With r2SCAN-D4//ωB97X-D3(BJ), we obtain for gaseous Ru(CO)2 (name: dicarbonylruthenium) an E(triplet) − E(singlet) of 0.15 eV. With B2GP-PLYP-D3(BJ)//ωB97X-D3(BJ), we obtain for gaseous Rh(thd) (name: (2,2,6,6-tetramethyl-3,5-heptanedionato)rhodium) (remark: a ground state's spin is unsure) an E(triplet) − E(singlet) of 0.00 eV. With r2SCAN-D4//ωB97X-D3(BJ), we obtain for gaseous ScH (name: scandium monohydride) (remark: a ground state's spin is unsure) an E(triplet) − E(singlet) of -0.02 eV. Calculations on gaseous MoCp(allyl)(CO) (name: (allyl)(carbonyl)(cyclopentadienyl)molybdenum) with PBE0-D3(BJ)//ωB97X-D3(BJ) (remark: a ground state's spin is unsure) yield an E(triplet) − E(singlet) of 0.11 eV. With ωB97M-V//ωB97X-D3(BJ), we obtain for gaseous MoO2(OMe)⁻ (singlet, anion of: methoxodioxomolybdenum) an E(triplet) − E(singlet) of 0.26 eV. Calculations on gaseous Hf(SH)2 (name: bis(sulfanyl)hafnium) with B2GP-PLYP-D3(BJ)//ωB97X-D3(BJ) yield an E(triplet) − E(singlet) of 0.45 eV. Calculations on gaseous Hf(EtCp)⁺ (singlet, cation of: (ethylcyclopentadienyl)hafnium) with B2GP-PLYP-D3(BJ)//ωB97X-D3(BJ) (remark: a ground state's spin is unsure) yield an E(triplet) − E(singlet) of 0.04 eV. Calculations on gaseous Ir(C2H4)⁻ (singlet, anion of: (ethylene)iridium) with r2SCAN-D4//ωB97X-D3(BJ) (remark: a ground state's spin is unsure) yield an E(triplet) − E(singlet) of 0.24 eV. With PBE0-D3(BJ)//ωB97X-D3(BJ), we obtain for gaseous IrO2Cl (name: chlorodioxoiridium) an E(triplet) − E(singlet) of 0.45 eV. With ωB97M-V//ωB97X-D3(BJ), we obtain for gaseous Ir(dmae) (name: (2-dimethylaminoethoxo)iridium) an E(triplet) − E(singlet) of 0.24 eV. Calculations on gaseous RuMeCl3 (name: trichloro(methyl)ruthenium) with B2GP-PLYP-D3(BJ)//ωB97X-D3(BJ) (remark: a ground state's spin is unsure) yield an E(triplet) − E(singlet) of 0.13 eV and an electronic energy of the quintet relative to the singlet of 0.59 eV. With r2SCAN-D4//ωB97X-D3(BJ), we obtain for gaseous OsOF3⁻ (singlet, anion of: trifluorooxoosmium) an E(triplet) − E(singlet) of 0.01 eV.